DFT results

HSE06 hybrid DFT predicts that substitutional Au on the Zn site (AuZn) (site 3 of 6) in Mg2Zn6S7Se (P3m1, No. 156) (1 in 18) has a calculated widest gap near the Fermi level of 1.979 eV and a calculated gap between filled and empty levels of 0.000 eV.

r2SCAN meta-GGA predicts that the (010) surface of URuB4 (Cmmm) (14.0 Å film) has a mean distance to the nearest neighbour of 1.982 Å, a distance between the film's outermost nuclei of 12.86 Å and a shortest distance between two atoms of 1.730 Å.